Si, Se_{Si}, charge +1, spin 1/2, about Td symmetry, nucleus: Si with 4 Si at 2.36 Å, 5.92 Å from the atom with the most spin, mean of 24 alike by HSE06 => N↑ − N↓ in the atom's Voronoi cell 0.001 electrons
MoO₂I₂ adsorbed on Mo(110) with an B precoverage of 23.2 nm⁻², slab cell with a surface area of 1.12 nm² by rev-vdW-DF2 (remark: this method missed its lab check on clean surfaces; it may split as it lands; it binds differently on the clean surface) => E_ads − E_ads(clean surface), positive if weaker 4.68 eV
splitting of chemisorbed CH₃NH₂ into adsorbed CH₂NH₂ and a hydrogen adatom on Si-terminated CoSi₂(111) by rev-vdW-DF2 => C-H bond length in the transition state (breaking bond) 1.48 Å, absolute value of the transition-state imaginary frequency, frozen slab 888 cm⁻¹, net Bader charge of the adsorbate at the transition state -0.27 e, ZPE correction to the forward barrier -0.15 eV
rearrangement of adsorbed Ta(NH₂)Cl₃ to adsorbed Ta(HCl)(NH)Cl₂ on the N-terminated (101̄1) surface of ε-TaN by optB88-vdW//rev-vdW-DF2 (remark: this method puts whole depositions too far uphill) => energy change of the surface reaction, each species adsorbed on its own 1.15 eV
reaction Si(CH3)(N(C(CH3)(NCH3))(CH3))* → SiN(C(CH3)(NCH3))(CH3)* + CH3* on Co(0001) by RPBE//rev-vdW-DF2 (remark: not checked against measurements) => energy change of the surface reaction, each species adsorbed on its own 0.22 eV
low quartz (SiO₂), F_{O}-V_{O} complex, charge 0, spin 1/2, about C1 symmetry, nucleus: O with 2 Si at 1.62 to 1.65 Å, 1.65 Å from the atom with the most spin, the lower in isotropic coupling's size of 2 such by PBEsol on HSE06 geometries => a_iso(¹⁷O) -7.67 MHz, anisotropic ¹⁷O hyperfine coupling constant b (A∥ = a + 2b) -10.7 MHz, ¹⁷O nuclear quadrupole coupling e²Qq/h -4.62 MHz, N↑ − N↓ in the atom's Voronoi cell 0.065 electrons
In₂O₃ in the amorphous state, In atom (bonded to 6 O at 2.14 to 2.30 Å), pristine, quenched model 1 by HSE06 on r²SCAN geometries (remark: such values missed their lab check, which had only other elements; a learned potential made the glass) => QCC C_Q for In-115 -176 MHz
hydroxyl-covered monoclinic HfO₂(1̄11) with OH densities of 2.3 nm⁻² (terminal) and 2.3 nm⁻² (bridging), N atom (bonded to 2 C and Hf, and to Hf of the surface; one of 2 alike) of intact adsorbed Hf(NEtMe)4, adsorbed at an areal density of 0.76/nm² by PBEsol ΔSCF on r²SCAN+rVV10 geometries (remark: not checked against measurements) => N 1s binding energy shift vs. N bound to 2 C and Hf in gaseous TEMAH -0.13 eV
gaseous SiCl2(NH3), name: amminedichlorosilicon by ωB97M-V without VV10//ωB97X-D3(BJ) => dipole moment 5.48 D
Al–Cl scission reaction Al(C5H7O2)Cl₂* → Al(C5H7O2)Cl* + Cl* (C5H7O2 = acac) on Al/Ir-terminated IrAl(110), acac: acetylacetonate by r²SCAN+rVV10//rev-vdW-DF2 (remark: the same calculation in rev-vdW-DF2 missed its lab check) => activation energy from the adsorbed reactant 0.36 eV, apparent activation energy relative to the gas-phase reactant -1.79 eV
A-type La₂O₃, V_{O}, O site with 4 La ligands, mean bond length 2.39 Å, net spin moment 0 μB when the charge is +2 and 1 μB when it is +1, metastable geometry at charge +1 by HSE06 (remark: from an extrapolated curve; such barriers missed their lab check, and real ones can be far lower) => classical barrier to electron trapping by the defect in charge state +2, from configuration-coordinate curves 0.02 eV
the reactant complex of the gas-phase reaction MoO2Br2 + Si(OSiH3)3 → MoOBr2 + Si(O)(OSiH3)3, doublet; second reactant: a molecular model of an E′ centre, which is a threefold Si with an unpaired electron; surface modeled: silica by r²SCAN-D4//ωB97X-D3(BJ) (remark: not checked against measurements) => H(298 K) − ΣH(free reactants, 298 K) -23.3 kJ mol⁻¹
two-atom system of uncharged In and Bi in free space, lowest electronic state found, relative to the separated-atom limit by scalar-relativistic ωB97M-V (remark: not checked against measurements) => E_int at R = 0.9 Å 562.8 eV, E_int at R = 1 Å 358.4 eV, E_int at R = 1.1 Å 228.7 eV
CoSi₂/AlN/CoSi₂ stack in short circuit ((0001)-oriented wurtzite film, Si-terminated (001) electrodes), 8-cation-layer film, CaF2-type CoSi₂ strained to the film lattice, abrupt monodomain model by RPBE on r²SCAN+rVV10 geometries (remark: the same calculation in r2SCAN+rVV10 missed its lab check; an electrode reconstructed; includes any change in the interface's bonding) => change in electron barrier height on polarisation reversal (pointing away from the electrode minus towards it) -1.10 eV
Al₃Ti intermetallic (#139), freestanding 0.79-nm-thick (101)-oriented thin film, D022 structure, 9 atomic layers, both faces Al-terminated and cut 0.87 Å above the next Al layer, 300 K, current along [010], by projection on atomic spheres by r2SCAN => fraction of the ballistic conductance carried by layer 1 from the top (Al) 3.8 %, fraction of the ballistic conductance carried by layer 2 from the top (Al) 1.7 %, fraction of the ballistic conductance carried by layer 3 from the top (Ti) 41.7 %, fraction of the ballistic conductance carried by layer 4 from the top (Al) 1.9 %, fraction of the ballistic conductance carried by layer 5 from the top (Al) 1.8 %
amorphous Al2O3 with 7.2 OH per nm², reaction OH* + PhCOOH → C7H5O2* + H2O (PhCOOH = benzoic acid), 1.11 nm² cell, gas at 10 Pa by transition-state theory on ωB97M-V//r²SCAN+rVV10 (remark: not checked against measurements; one patch of a glass that a learned potential made; other bonds change too; the slab has a lower form; with estimated vibrations) => EA (Arrhenius) for volatile product desorption at 250 °C 0.29 eV, log10[k_des(product) (s⁻¹)] at 250 °C 12.9
amorphous Si3N4 with 4.3 NH2 and 4.3 NH per nm², carrying the product of N-H* + Mo(NtBu)2(NMe2)2 → N-Mo(NtBu)2(NMe2)* + HNMe2, reaction Mo(NtBu)2(NMe2)* + H2 → MoH(NtBu)2* + HNMe2, 2.33 nm² cell by ωB97M-V//r²SCAN+rVV10 (remark: not checked against measurements; its edge-sharing tetrahedra may be unusually reactive; one patch of a glass that a learned potential made; the reference surface relaxed to a lower form; the slab has a lower form) => transition-state energy relative to the separated reactants 1.38 eV, reaction energy from the separated reactants to the adsorbed products -0.05 eV, overall energy change of reaction from isolated reactants to isolated products 0.57 eV, byproduct desorption energy, E_des 0.62 eV
InGaZnO₄ (indium gallium zinc oxide) (#10), V_{Zn}-V_{Zn} complex, Ga and Zn ordered in rows, charge -1, spin 1/2, about C1 symmetry, nucleus: Ga with 5 O at 1.88 to 2.06 Å, 2.89 Å from the atom with the most spin by r²SCAN on HSE06 geometries => ⁶⁹Ga quadrupole coupling constant 24.0 MHz, N↑ − N↓ in the atom's Voronoi cell -0.002 electrons
aqueous-phase water attack that cleaves the Si-C bond of a low-k carbon-doped oxide model (the SiF₃-CH₃ cluster), +2 explicit H2O, pure H2O, associative by DLPNO-CCSD(T)/CBS//B3LYP-D4 plus ωB97M-V/SMD solvation (remark: this method missed its lab check) => effective activation Gibbs energy at 25 °C (maximum rise above the lowest preceding minimum, reactants included) 173.1 kJ mol⁻¹, log10 of the per-bond transition state theory rate in s⁻¹ at 25 °C in pure H2O -17.5
bare Cu(111) surface, ordered monolayer of the sulfonic acid C6H6O3S (R-SO3H → RSO3* + ½ H2, R = phenyl), molecules packed at 5.21 per nm², 2 to a cell by BEEF-vdW on rev-vdW-DF2 geometries (remark: this kind of calculation missed its lab check; such changes were mostly too negative) => coating-induced work function change -1.71 eV
gaseous CoCp(CO)(N2)⁺, doublet, cation of: carbonyl(cyclopentadienyl)(dinitrogen)cobalt by ωB97X-D3(BJ) => Hirshfeld charge q(Co) 0.22 e, Hirshfeld (stockholder) charge of coordinated cyclopentadienyl 0.39 e, sum of Hirshfeld atomic charges over the CO ligand 0.19 e, Hirshfeld charge on the dinitrogen ligand 0.19 e, Hirshfeld spin density on Co 1.00, sum of Hirshfeld atomic spin populations over the Cp ligand -0.02
gaseous GeCl2(NH3)⁺, doublet, cation of: amminedichlorogermanium by ωB97X-D3(BJ) => Hirshfeld charge q(Ge) 0.53 e, Hirshfeld charge on each Cl atom -0.01 e, net charge on the ammine ligand from Hirshfeld population analysis 0.50 e, Hirshfeld spin density on Ge 0.61, Hirshfeld Nα − Nβ for each Cl atom 0.15, Hirshfeld spin population on coordinated ammonia 0.08
gas-phase dissociation IrCp(CNMe)⁻ → IrCp⁻ + CNMe, CNMe: methyl isocyanide by ωB97M-V//ωB97X-D3(BJ) (remark: not checked against measurements) => dissociation energy D_0 2.99 eV
gaseous C6F5, name: pentafluorophenyl radical by binary-encounter-Bethe (BEB) theory on Hartree-Fock orbitals with an ωB97M-V threshold (remark: not checked against measurements; its ionization threshold is unsure) => ionization rate constant Kiz for Maxwellian electrons at Te = 2 eV 1.6e-16 m³/s, ionization rate constant Kiz for Maxwellian electrons at Te = 3 eV 1.3e-15 m³/s, ionization rate constant Kiz for Maxwellian electrons at Te = 5 eV 9.5e-15 m³/s, ionization rate constant Kiz for Maxwellian electrons at Te = 10 eV 5.9e-14 m³/s